Q: What does r²SCAN give for a Zn atom (bonded to 4 O; 3.65 Å from the defect) at an O vacancy holding one H (charge +1; as H on metal; the missing O was bonded to 4 Zn; nearest metals Zn at 1.8 Å, Zn at 2.1 Å, Zn at 2.7 Å, Zn at 2.8 Å and Ga at 3.5 Å) in amorphous oxide with a metal composition of In:Ga:Zn = 1:3:6 (remark: not checked against measurements; a learned potential made the glass; without the cell's charged background, about 0.2 eV higher per unit of positive charge; with the core hole its sign may differ)?
A: The ΔE$_B$(Zn 1s, initial state) with respect to the pristine-film Zn average is -0.30 eV and the Zn 1s BE shift (initial state only, same atom, defective minus pristine) is -0.01 eV.

Task: estimate the r²SCAN result for a Zn atom (bonded to 3 O; to 4 O without the defect; 1.51 Å from the defect) at an O vacancy (charge 0; the missing O was bonded to 4 Zn; nearest metals Zn at 1.5 Å, Zn at 1.8 Å, Zn at 1.9 Å, Zn at 2.5 Å and Zn at 3.3 Å) in amorphous GaZnO_x (Ga/Zn = 1/5) (remark: not checked against measurements; a learned potential made the glass; with the core hole its sign may differ).
Answer: ΔE$_B$(Zn 1s, initial state) with respect to the pristine-film Zn average 0.83 eV and Zn 1s BE shift (initial state only, same atom, defective minus pristine) 1.01 eV